GaYO₃ (R3̄c) / GGA-PBEsol / hole effective mass (harmonic mean over directions): 1.277 m₀
TiZrClF₅ (I4mm) / r²SCAN (remark: not the ground state) / net magnetic moment μ: 0.2 Bohr magnetons per atom
Rh5Cu (P4/mmm), at 4 GPa / PET-OMat-S (machine-learned potential) / lowest optical phonon frequency at Γ (imaginary shown as negative): 91.78 1/cm
Al₂Zr₆P (P6̄2m) / AM05 / atomic volume: 20 Å³/atom